At the HSE06 on r2SCAN geometries level, diamond-structure Si (Fd-3m) in which In replaces 1.85% of the atoms (N_In = 9.2×10²⁰ cm⁻³) (neutral dopants in a periodic supercell, undoped r2SCAN lattice parameters, without SOC) (remark: not checked against measurements; its carriers are neither clearly free nor bound; the valence band edge is ill-defined) shows a shift on doping of the lowest level into which the valence band edge splits of -0.460 eV, a spectral weight of the lowest level into which the valence band edge splits of 29 %, a shift on doping of the second-lowest level into which the valence band edge splits of 0.360 eV and a spectral weight of the second-lowest level into which the valence band edge splits of 69 %.

According to optB88-vdW on rev-vdW-DF2 geometries, an ordered monolayer of the phosphonic acid C2H7O3P (R-PO(OH)2 → RPO3H* + ½ H2, R = ethyl) on bare Co(0001) (3.81 molecules per nm², 1 per cell) (remark: not checked against measurements; uncertain by about 0.2 μB) has a change in the ferromagnetic slab's spin moment on coating of 0.0 μB per molecule.

At the scalar-relativistic PBE0 level, the Br + Cs system (two neutral atoms in free space) (lowest-energy electronic solution found, vs. two non-interacting atoms) (remark: not checked against measurements) shows an interaction energy (0.3 Å apart) of 11136.3 eV, an interaction energy (0.35 Å apart) of 7597.7 eV, an interaction energy (0.4 Å apart) of 5237.6 eV, an interaction energy (0.45 Å apart) of 3710.3 eV, an interaction energy (0.5 Å apart) of 2725.5 eV and an interaction energy (0.6 Å apart) of 1580.5 eV.

At the PBEsol at r2SCAN's lattice level, H_i in α-Al2O3 (charge -1, S6 symmetry, local vibrational mode: the 2nd highest of 2, a bend or wag of H across its bonds to Al and Al, 2-fold degenerate) shows a harmonic wavenumber of 1311 cm-1.

At the r2SCAN-D4//ωB97X-D3(BJ) level, the gas-phase ion-pair dissociation e⁻ + LuI2 → LuI⁺ + I⁻ + e⁻ (remark: not checked against measurements) shows a thermochemical threshold energy at 0 K of 7.14 eV.

At the r2SCAN+rVV10 level, a top Zr atom (originally bonded to 6 F) carrying 2 I (the surface has 2 F fewer) on ZrF4 (β polymorph), (100) surface (1.54 nm² supercell) shows a Bader charge of the Zr atom of 2.63 e, a total Bader charge of the ligands of -0.97 e, an outward displacement of the Zr atom of 0.00 Å, a length of the Zr atom's shortest bond to the surface of 2.08 Å and a number of the Zr atom's remaining bonds to the surface of 5.

At the scalar-relativistic LDA level, the Te + Hf system (two neutral atoms in free space) (lowest state identified, spin-unrestricted SCF) (remark: unlike r2SCAN's) shows a net number of unpaired spins (0.4 Å apart) of 2.

According to LDA on r2SCAN+rVV10 geometries, a free-standing (101) film of 6 cation layers cut from polar orthorhombic (Pca21) ZrO2 (polar axis c, bare) (remark: not checked against measurements; it may have no barrier to the lower form; only metastable) has a vacuum level at the polarization's positive face minus that at its negative face of -1.37 eV.